Task: estimate the derived from G0W0 from HSE06 result for KTlH₂S₂ in #87.
Answer: widening of HSE06's gap by G0W0 1.05 eV

Q: What does derived from G0W0 from HSE06 give for Ba₃Bi₂O₆ in #139?
A: The widening of HSE06's gap by G0W0 is 0.58 eV.

Q: What does derived from G0W0 from HSE06 give for KVO3 in Pbcm?
A: The widening of HSE06's gap by G0W0 is 1.24 eV.